Computed values

IrTe2 contact to ML PtSe2
functional: r2SCAN+rVV10
change of vacuum level on adding the sheet: -0.066 eV

Rh(110) contact to ML WSe2
functional: r2SCAN+rVV10
change of vacuum level on adding the sheet: -0.271 eV

1T-TaS2 contact to ML GaS
functional: r2SCAN+rVV10
change of vacuum level on adding the sheet: -0.133 eV

monolayer α-In2Se3 (octahedral In down) on WSi2(110)
functional: r2SCAN+rVV10
remark: the sheet didn't stay whole
change of vacuum level on adding the sheet: -0.515 eV

monolayer Bi2Te3 on Al(110)
functional: r2SCAN+rVV10
change of vacuum level on adding the sheet: 0.222 eV

1T-TaS2 contact to ML SnSe2
functional: r2SCAN+rVV10
change of vacuum level on adding the sheet: -0.004 eV

monolayer Bi2Te3 on 1T-TaS2
functional: r2SCAN+rVV10
change of vacuum level on adding the sheet: -0.223 eV

Ag(110) contact to ML WSSe (S side down)
functional: r2SCAN+rVV10
change of vacuum level on adding the sheet: -0.517 eV

Pd(110) contact to ML WSSe (S side down)
functional: r2SCAN+rVV10
change of vacuum level on adding the sheet: -0.703 eV

Mg(10-10) contact to ML antimonene
functional: r2SCAN+rVV10
remark: the sheet didn't stay whole
change of vacuum level on adding the sheet: 0.533 eV

Ag(100) contact to ML MoSe2
functional: r2SCAN+rVV10
change of vacuum level on adding the sheet: 0.082 eV

MoSi2(110) contact to ML α-In2Se3 (octahedral In down)
functional: r2SCAN+rVV10
change of vacuum level on adding the sheet: -0.378 eV

Al(110) contact to ML WSe2
functional: r2SCAN+rVV10
change of vacuum level on adding the sheet: 0.103 eV

VS2 contact to ML BiOI
functional: r2SCAN+rVV10
change of vacuum level on adding the sheet: -0.190 eV

Ag(111) contact to ML MoTe2
functional: r2SCAN+rVV10
change of vacuum level on adding the sheet: -0.325 eV

Tl(0001) contact to ML Sb2Te3
functional: r2SCAN+rVV10
change of vacuum level on adding the sheet: 0.597 eV

Ir(110) contact to ML WSe2
functional: r2SCAN+rVV10
change of vacuum level on adding the sheet: -0.698 eV

Ga(010) contact to ML GaSe
functional: r2SCAN+rVV10
change of vacuum level on adding the sheet: -0.162 eV

monolayer ZrSe3 on Tl(0001)
functional: r2SCAN+rVV10
remark: the sheet didn't stay whole
change of vacuum level on adding the sheet: 1.482 eV

Ag(111) contact to ML Bi2Se3
functional: r2SCAN+rVV10
change of vacuum level on adding the sheet: 0.027 eV

1T-TaSe2 contact to ML PtTe2
functional: r2SCAN+rVV10
change of vacuum level on adding the sheet: -0.388 eV

monolayer arsenene on Al(111)
functional: r2SCAN+rVV10
change of vacuum level on adding the sheet: 0.103 eV

monolayer MoSSe (S side down) on Rh(110)
functional: r2SCAN+rVV10
change of vacuum level on adding the sheet: -0.328 eV

Ir(110) contact to ML GeS
functional: r2SCAN+rVV10
remark: the sheet didn't stay whole
change of vacuum level on adding the sheet: -1.017 eV